Calculated properties

formula & symmetry & case & theory & remark & result \\
\hline
monoclinic NaAgPbSe$_{2}$ & #13 & - & BEEF-vdW & - & volume per atom 29.1 Å3/atom \\
tetragonal Ag$_{2}$Cu$_{3}$(1 0 0) surface & #123 & 4.2 Å thick & r²SCAN & - & surface energy 1.41 J m-2 \\
cubic CrIrAl$_{2}$(1 1 0) surface & #225 & 4.2 Å thick & HSE06 & - & magnetic moment per atom 1.09 μ_B/atom \\
Hf2ZrSiC4 & P3m1 & Al substituting for Si, 1 in 4 & r2SCAN+D3(BJ)-ATM & doubtful: the moment doesn't fit the electron count, so bands are partly filled on this k-mesh & cell spin magnetic moment 0.851 Bohr magnetons; maximum local spin moment 0.194 Bohr magnetons \\
Hf3ZrTiN5 & R3m & B substituting for N (site 2 of 5), 1 in 20 & MACE-MPA-0 (machine-learned potential) & - & substitution energy 1.99 eV \\
rhombohedral Sc$_{6}$AlN$_{7}$ & #166 & Ge$_{N}$ (site 1 of 4), with 4.76% germanium & r²SCAN & doubtful: the moment doesn't fit the electron count, so bands are partly filled on this k-mesh & cell spin magnetic moment 0.814 Bohr magnetons; maximum local spin moment 0.233 Bohr magnetons \\
In5P2AsSb2 & Cm & neutral In vacancy (next to 2 As and 2 P), 30-atom cell, from the pure elements & HSE06 & doubtful & ΔE$_{f}$ 4.56 eV \\
Ta5Sb4 & I4/m & - & MS1 & - & electronic density of states near the Fermi level (within about 0.4 eV) 0.395 states/eV per atom \\